Simulation summary

Mo2Se6V [No. 8], ultrathin sheet, 2 layers by rVV10 => cleavage energy 0.50 J m⁻²